Computed values

SnZnMgO4 (space group Cm), neutral vacancy on the tin sublattice (4-fold site), 28-atom cell; optPBE-vdW; net magnetic moment of the simulation cell (spin only) 4 Bohr magnetons; maximum local spin moment 0.538 Bohr magnetons
InIr4Ti3 (space group P4/mmm), substitutional cadmium on the indium site, 1 in 4; BLYP; density of electronic states g(E) within roughly 0.4 eV on either side of the Fermi level 0.668 states/eV per atom